Computed values

When Y replacing Ti in anatase TiO₂ is calculated with hybrid DFT (HSE06) (remark: a further charge may be stable; not checked against measurements), the lowest stable charge is -1 e.
When Pb replacing C in C1 N4 Si2 [Aea2] is calculated with r2SCAN with HSE06 band edges (remark: a charge may not be stable; the carriers may be the host's own; a further charge may be stable), the lowest stable charge is -3 e.
When vanadium replacing Al in zinc blende AlP [F4̄3m] is calculated with r2SCAN with HSE06 band edges (remark: a charge may not be stable; this method missed its lab check), the lowest stable charge is -1 e.
We ran hybrid DFT (HSE06) on Gd replacing Mo in 2H-MoTe₂ [P6₃/mmc] (remark: a charge may not be stable; not checked against measurements) and found that its lowest stable charge is -3 e.